Task: estimate the DFT (r2SCAN) result for Y in solid solution in platinum dialuminide (PtAl2) (#225) (rich limits from the elemental reference phases or the onset of spontaneous vacancy formation, neglecting secondary compound phases) (remark: this method missed its lab check; may not be converged with the cell's size; this route is in doubt).
Answer: activation energy for Al-vacancy-mediated diffusion at equilibrium under Pt-rich conditions, referenced to the most stable site 1.42 eV and equilibrium activation energy for diffusion by the Al vacancy mechanism, relative to its most stable site (Al-rich limit) 2.87 eV

Q: What does PBEsol on r²SCAN geometries give for La in solid solution in nickel monoaluminide (NiAl) (#221) (rich limits from the elemental reference phases or the onset of spontaneous vacancy formation, neglecting secondary compound phases) (remark: the same calculation in r2SCAN missed its lab check; this route is in doubt)?
A: The activation energy for Al-vacancy-mediated diffusion at equilibrium under Ni-rich conditions, referenced to the most stable site is 2.14 eV and the equilibrium activation energy for diffusion by the Al vacancy mechanism, relative to its most stable site (Al-rich limit) is 3.26 eV.

Q: What does DFT (r2SCAN) give for V in solid solution in titanium trialuminide (TiAl3) (#139) (rich limits from the elemental reference phases or the onset of spontaneous vacancy formation, neglecting secondary compound phases) (remark: this method missed its lab check; this route is in doubt)?
A: The activation energy for Al-vacancy-mediated diffusion at equilibrium under Ti-rich conditions, referenced to the most stable site is 3.04 eV and the equilibrium activation energy for diffusion by the Al vacancy mechanism, relative to its most stable site (Al-rich limit) is 5.64 eV.

Task: estimate the PBEsol on r²SCAN geometries result for Sb in solid solution in niobium trialuminide (NbAl3) (#139) (rich limits from the elemental reference phases or the onset of spontaneous vacancy formation, neglecting secondary compound phases) (remark: the same calculation in r2SCAN missed its lab check).
Answer: activation energy for Al-vacancy-mediated diffusion at equilibrium under Nb-rich conditions, referenced to the most stable site 2.02 eV and equilibrium activation energy for diffusion by the Al vacancy mechanism, relative to its most stable site (Al-rich limit) 2.59 eV

Task: estimate the PBEsol on r²SCAN geometries result for dissolved Re in OsAl (Pm-3m) (rich limits set by the pure elements or spontaneous vacancies, ignoring other compounds) (remark: the same calculation in r2SCAN missed its lab check).
Answer: activation energy for Al-vacancy-mediated diffusion at equilibrium under Os-rich conditions, referenced to the most stable site 7.30 eV and equilibrium activation energy for diffusion by the Al vacancy mechanism, relative to its most stable site (Al-rich limit) 8.97 eV

Q: What does DFT (r2SCAN) give for Pt in solid solution in purple plague (AuAl2) (#225) (rich limits from the elemental reference phases or the onset of spontaneous vacancy formation, neglecting secondary compound phases) (remark: this method missed its lab check; this route is in doubt)?
A: The activation energy for Al-vacancy-mediated diffusion at equilibrium under Au-rich conditions, referenced to the most stable site is 3.29 eV and the equilibrium activation energy for diffusion by the Al vacancy mechanism, relative to its most stable site (Al-rich limit) is 6.19 eV.